## cubic La2O3 (Ia-3), H on O's site
r2SCAN results
nearest-neighbour H–La distance, charge state +1: 2.50 Å
distance of the H atom from the lattice site, charge +1: 0.06 Å